Calculated properties

Calculations on Zr2N2S (P63/mmc) with r2SCANh yield an electronic part of the relative permittivity (εel) of 8.07, a lowest zone-centre optical mode frequency of 72 1/cm and a highest zone-centre vibrational frequency including the LO shift of 707 1/cm.